With r2SCAN, we obtain for ZrSi2-type LuGe2 a rigidity modulus of 52 GPa and an elastic modulus of 129 GPa. Calculations on BaSi2O5 (space group Cmce) with r2SCAN yield a rigidity modulus of 37 GPa and an elastic modulus of 100 GPa.